First-principles data

With HISS, we obtain for the (100) face of YPt₂GaGe (P4/nmm) (6.2 Å slab) (remark: doubtful: it includes the strain energy of another functional's geometry) a surface energy per unit area of 1.38 J/m².